Simulation summary

r2SCAN+rVV10 predicts that monoclinic Ag2HgSeSiTe3(110) surface [Cm] has a surface energy σ of 0.36 J m-2.
revTPSS gives orthorhombic ordered NbW0.5Mo0.5 [Immm] a mass per unit volume of 11.75 g cm⁻³ and an electronic DOS g(E_F) of 0.58 per eV per atom.
r2SCAN+rVV10 predicts that pyrite-type ruthenium(IV) sulfide(100) surface has a VBM depth below vacuum of 5.22 eV.
the study of a defect (r2SCAN, against HSE06's band edges) predicts that the point defect Cu_{Ti} in tetragonal perovskite barium titanium oxide has an E_form (mid-gap Fermi level, growth conditions favoring the defect) of 0.19 eV and an E_form (lowest-energy defect site, midgap E_F, growth conditions favouring the defect) of 0.19 eV.
DFT (r2SCAN) predicts that the point defect F_{i} in hexagonal AlNTi2 [P6_3/mmc] has a binding energy of an extra fluorine atom to the host lattice of 2.68 eV, a relaxation volume of one F interstitial of 5.3 Å^3 and a M_tot(host cell + one F atom) − M_tot(host cell) of 0.00 μ_B.
r2SCAN, against HSE06's band edges predicts that the point defect Li_{i} in monoclinic ordered Sc0.25Al0.75N [Cm] has a defect donor level below the conduction band edge of 0.80 eV and a depth of the defect's deepest level from the nearer band edge of 0.80 eV.
DFT (r2SCAN) predicts that orthorhombic Pt2Sn [Pnma] has an atomic volume of 17.4 Å3/atom.
hybrid DFT (HSE06) predicts that SrCaAl4O8 [Imm2] has a calculated minimum vertical gap between the valence and conduction bands of 6.34 eV.